DFT results

At the PBEsol ΔSCF on r2SCAN+rVV10 geometries level, a surface Ga atom (bonded to 4 O, and to N of the adsorbate; 1.0 Å below the adsorbate-free surface's top heavy atom) beside the adsorbed product of the step O-H* + Hf(NMe2)4 → O-Hf(NMe2)3* + HNMe2 on amorphous InGaZnO4 bearing 6.9 OH groups per square nanometer (at a coverage of 0.86/nm²) (remark: its lab check passed, but had no case like this; one small patch, and a learned potential made the glass; the surface is metastable, as it has a lower form; the product may have lower forms) shows a core-level Ga 2p3/2 binding-energy shift (relative to the substrate's own line) of 0.15 eV.